Q: What does r²SCAN+D3(BJ) give for a 2D sheet of Ti3VTe8 (space group R-3m) (N = 2 layers)?
A: The DOS near EF (about ±0.2 eV) is 0.508 states/eV per atom, the spin polarisation in the vicinity of the Fermi level is 53.54 % and the maximum spin magnetic moment on a single atom is 1.851 Bohr magnetons.

Task: estimate the PBEsol result for the (100) facet of Fe2Co2Al7 (space group C2/m) (8.9 Å thick film).
Answer: DOS near EF (about ±0.2 eV) 0.526 states/eV per atom and maximum spin magnetic moment on a single atom 2.630 Bohr magnetons

Q: What does TM give for the (100) facet of Hf2MoSi2 (space group P4/mbm) (13.2 Å thick film)?
A: The DOS near EF (about ±0.2 eV) is 0.649 states/eV per atom.

Task: estimate the r2SCAN result for Ba4PdCuZn2 (space group P-6m2).
Answer: DOS near EF (about ±0.2 eV) 0.841 states/eV per atom

Q: What does HSE06 give for the (100) facet of YAu2Ga2 (space group P4/nmm) (6.4 Å thick film)?
A: The DOS near EF (about ±0.2 eV) is 0.506 states/eV per atom.

Q: What does r2SCAN give for the (001) facet of FeAs4 (space group C2/m) (18.6 Å thick film)?
A: The DOS near EF (about ±0.2 eV) is 0.272 states/eV per atom.

Q: What does r2SCAN give for the (100) facet of MgNi5 (space group Cmmm) (10.7 Å thick film)?
A: The DOS near EF (about ±0.2 eV) is 0.971 states/eV per atom, the spin polarisation in the vicinity of the Fermi level is -69.50 % and the maximum spin magnetic moment on a single atom is 0.837 Bohr magnetons.

Q: What does HSE12s give for the (100) facet of BaZn3Ga (space group I4mm) (4.5 Å thick film)?
A: The DOS near EF (about ±0.2 eV) is 0.565 states/eV per atom.

Q: What does HSE06 give for the (010) facet of Pd5Se4 (space group P2_1/c) (9.2 Å thick film)?
A: The DOS near EF (about ±0.2 eV) is 0.380 states/eV per atom.

Task: estimate the r²SCAN+SOC result for Zr2AuAl2 (space group P4/mbm).
Answer: DOS near EF (about ±0.2 eV) 0.318 states/eV per atom

Q: What does HSE06 give for Co2AgAl3 (space group P4/mmm)?
A: The DOS near EF (about ±0.2 eV) is 0.320 states/eV per atom.

Q: What does r2SCAN give for the (110) surface of Zr3Te (space group P4/mmm) (5.2 Å film)?
A: The DOS near EF (about ±0.2 eV) is 1.345 states/eV per atom.

Q: What does PBEsol give for Zr4TiIn5 (space group P4/mmm)?
A: The DOS near EF (about ±0.2 eV) is 0.709 states/eV per atom, the G_VRH is 53.62 GPa, the VRH Young's modulus is 137.5 GPa, the single-crystal elastic constant C11 is 174.1 GPa, the single-crystal elastic constant C12 is 58.30 GPa and the single-crystal elastic constant C13 is 83.42 GPa.

Task: estimate the r2SCAN result for the (110) facet of MgNbCo2 (space group Fm-3m) (10.6 Å thick film).
Answer: DOS near EF (about ±0.2 eV) 0.623 states/eV per atom, spin polarisation in the vicinity of the Fermi level 23.73 % and maximum spin magnetic moment on a single atom 1.359 Bohr magnetons

Task: estimate the r2SCAN result for the (100) facet of V4FeGe3 (space group I4/mcm) (9.4 Å thick film) (remark: doubtful).
Answer: DOS near EF (about ±0.2 eV) 0.692 states/eV per atom, spin polarisation in the vicinity of the Fermi level 9.92 % and maximum spin magnetic moment on a single atom 2.749 Bohr magnetons

Task: estimate the HSEsol result for HfZr4C4N (space group I4/mmm).
Answer: DOS near EF (about ±0.2 eV) 0.124 states/eV per atom